DFT results

[r2SCAN meta-GGA] Ba2FeWO8 (I-4): volume = 16.3 Å³ per atom
[optB86b-vdW] Ag5Hg2 (R-3m): volume = 18.9 Å³ per atom
[r²SCAN+rVV10] Ba2NiScSbO3 (P4/nmm): volume = 18.5 Å³ per atom
[r2SCAN meta-GGA] Ti15Sn4WO40 (P1), (101) surface: surface energy = 1.05 J/m²
[HSE06 hybrid DFT] GaSnSbO6 (P42nm): calculated band gap = 3.03 eV
[r2SCAN meta-GGA] Fe6Ga(10-14) (R-3m): surface energy = 2.32 J/m²
[the study of a defect (r²SCAN, against HSE06's band edges, with one trapped carrier's self-interaction removed)] ordered Ge0.5Si0.5Se2 (I-4), As_Se center: defect's formation energy in mid-gap, under the growth that favours it = 0.96 eV
[r²SCAN+rVV10] Ac2GaN3 (Cmcm): energy of formation = -0.88 eV per atom